Simulation summary

With SevenNet-l3i5 (machine-learned potential), we obtain for a neutral Zr vacancy in Zr6NO (R-3) (32-atom cell, from the pure elements) an E_form of 1.63 eV.
With r²SCAN+rVV10, we obtain for a neutral B interstitial in Ba2SrPt7B2 (C2/m) (36-atom cell, from the pure elements) (remark: doubtful: it includes the strain energy of another functional's geometry) an E_form of 0.93 eV.
Calculations on a neutral In vacancy (11-fold site) in YbCoIn5 (P4/mmm) (28-atom cell, from the pure elements) with DFT-PBEsol yield an E_form of 1.43 eV.
With optB88-vdW, we obtain for Al_{Rh}× (site 1 of 2) in Ti6Rh7Al16 (Fm-3m) (29-atom supercell, referenced to the pure elements) (remark: doubtful: it includes the strain energy of another functional's geometry) an E_form of 2.89 eV.
With MACE-MPA-0 (machine-learned potential), we obtain for V_{Zr}× (next to 3 Ni, 6 Si and 5 Zr) in Zr4NiSi4 (C2/m) (27-atom supercell, referenced to the pure elements) an E_form of 3.71 eV.
Calculations on V_{O}× (next to 1 Hf and 2 Sn) in HfSnO4 (Pmmm) (24-atom supercell, referenced to the pure elements) with DFT-PBEsol yield an E_form of 4.35 eV.
Calculations on F_{i}× in CsMg3CdAs3 (Pmm2) (32-atom supercell, referenced to the pure elements) with DFT-PBEsol yield an E_form of -3.14 eV.
Calculations on Ba_{i}× in Ba3Pt7Pd2 (C2/m) (36-atom supercell, referenced to the pure elements) with r²SCAN+SOC (remark: doubtful: it includes the strain energy of another functional's geometry) yield an E_form of 3.59 eV.
With DFT (LDA), we obtain for a neutral Se vacancy (site 3 of 3) in Sn2GeSe3 (P3m1) (24-atom cell, from the pure elements) (remark: doubtful: it includes the strain energy of another functional's geometry) an E_form of 2.17 eV.
With WC, we obtain for V_{Ir}× in Ca2IrB (R3m) (28-atom supercell, referenced to the pure elements) (remark: doubtful: it includes the strain energy of another functional's geometry) an E_form of 2.27 eV.
With DFT-PBEsol, we obtain for Mo_{Co}× in TaMoRh3Co3 (P-6m2) (24-atom supercell, referenced to the pure elements) an E_form of 0.80 eV.
Calculations on Ge_{Ni}× (next to 1 Ge, 4 Ni and 5 Si) in Ni3GeSi2 (P21/m) (24-atom supercell, referenced to the pure elements) with DFT (LDA) (remark: doubtful: it includes the strain energy of another functional's geometry) yield an E_form of 3.43 eV.
Calculations on V_{O}× in actinium oxybromide (AcOBr) (P4/nmm) (24-atom supercell, referenced to the pure elements) with hybrid DFT (HSE06) (remark: doubtful: it includes the strain energy of another functional's geometry) yield an E_form of 6.71 eV.
Calculations on Ga_{Sc}× (next to 2 Ga, 1 Se and 3 Te) in Sc4GaTe2Se (P2/m) (32-atom supercell, referenced to the pure elements) with DFT-PBEsol yield an E_form of 2.23 eV.
With PET-OMAD-S (machine-learned potential), we obtain for Li_{i}× in K2ZnO2 (Ibam) (30-atom supercell, referenced to the pure elements) an E_form of 0.46 eV.
With DFT (r2SCAN), we obtain for a neutral Al vacancy in InAl2BN4 (P-42m) (64-atom cell, from the pure elements) an E_form of 7.17 eV.
With SevenNet-l3i5 (machine-learned potential), we obtain for Pt_{Zr}× (4-fold site) in Zr6PtGe2 (P31m) (27-atom supercell, referenced to the pure elements) an E_form of -0.37 eV.
With MACE-MPA-0 (machine-learned potential), we obtain for V_{N}× (next to 3 In and 1 Y) in YIn6GaN8 (P-42m) (32-atom supercell, referenced to the pure elements) an E_form of 1.27 eV.
With hybrid DFT (HSE06), we obtain for V_{Cu}× in Ca2MgCu2 (P-3m1) (30-atom supercell, referenced to the pure elements) (remark: doubtful: it includes the strain energy of another functional's geometry) an E_form of 0.02 eV.
Calculations on V_{O}× (next to 3 Mg and 1 Zn) in ordered Mg0.5Zn0.5O (P63mc) (32-atom supercell, referenced to the pure elements) with hybrid DFT (HSE06) (remark: doubtful: it includes the strain energy of another functional's geometry) yield an E_form of 5.59 eV.
Calculations on Al_{Mo}× in MoIr5Al4 (P4/mmm) (40-atom supercell, referenced to the pure elements) with DFT (r2SCAN) yield an E_form of -0.16 eV.
With PET-OMat-S (machine-learned potential), we obtain for H_{i}× in cobalt monoselenide (CoSe) (P-3m1) (Co-rich limit, 36-atom supercell) (remark: doubtful: it includes the strain energy of another functional's geometry) an E_form of 0.59 eV.
With r²SCAN+D3(BJ)+SOC, we obtain for Si_{W}× (3-fold site) in WTi2C2Si (P3m1) (48-atom supercell, referenced to the pure elements) (remark: doubtful: it includes the strain energy of another functional's geometry) an E_form of 1.58 eV.
Calculations on V_{In}× (site 1 of 3) in ordered In0.75Ga0.25As (Pm) (32-atom supercell, referenced to the pure elements) with DFT (r2SCAN) yield an E_form of 3.82 eV.
Calculations on Zn_{Te}× (site 5 of 5) in Zn6SeTe5 (Pm) (24-atom supercell, referenced to the pure elements) with PET-OMAD-S+D3(BJ) (machine-learned potential) yield an E_form of 3.46 eV.
With DFT (r2SCAN), we obtain for N_{i}× in Mg2Rh (Cmcm) (Mg-rich limit, 36-atom supercell) an E_form of 0.19 eV.
With SevenNet-l3i5 (machine-learned potential), we obtain for a neutral Pd-on-Bi antisite in Pd9AgBi2 (P4/mmm) (24-atom cell, from the pure elements) an E_form of 1.23 eV.
Calculations on V_{Al}× in Hf2Ti3Al2C3 (R-3m) (40-atom supercell, referenced to the pure elements) with DFT-PBEsol yield an E_form of 2.94 eV.
With WC, we obtain for Al_{Mg}× in Mg3Al2Se6 (R3) (33-atom supercell, referenced to the pure elements) (remark: doubtful: it includes the strain energy of another functional's geometry) an E_form of 2.18 eV.
With SOGGA, we obtain for a neutral Ge vacancy (site 2 of 2) in GeC (P2/m) (32-atom cell, Ge-rich) (remark: doubtful: it includes the strain energy of another functional's geometry) an E_form of 3.22 eV.
With hybrid DFT (HSE06), we obtain for Hg_{Te}× (site 6 of 7) in Cd5Hg2Te7 (Cm) (42-atom supercell, referenced to the pure elements) (remark: doubtful: it includes the strain energy of another functional's geometry) an E_form of 3.36 eV.
With DFT (r2SCAN), we obtain for a neutral Pd vacancy (site 1 of 3) in Ba2SrPd9 (C2/m) (36-atom cell, from the pure elements) an E_form of 1.26 eV.